First-principles data

single-layer GaInSeTe2 with the α-In2Se3 structure, layer sequence Te–Ga–Se–In–Te from the bottom, coherent polarization reversal at fixed lattice, polar form having its fourfold metal below
functional: GGA-PBEsol
remark: not checked against measurements; the gap closes away from the polar form, so it's sensitive to the k-mesh
switching barrier (from the polar form): 439.71 meV per 5-atom cell
switching barrier (back from the reversed form): 1.31 meV per 5-atom cell

monolayer Ga2O3 in the α-In2Se3 structure, coherent reversal path at constant lattice
functional: HSE06 on r2SCAN+rVV10 geometries
remark: not checked against measurements; not at this method's own saddle
switching barrier: 140.91 meV per 5-atom cell